Calculated properties

Q: What does PBEsol give for substitutional Cl on Si sites at the (103)[010] symmetric tilt grain boundary of C11b-WSi2 (one solute atom per 1.00 nm²) (remark: not checked against measurements)?
A: The E_seg at the most stable segregation site, relative to a substitutional site in bulk WSi2 (negative if bound) is -1.40 eV.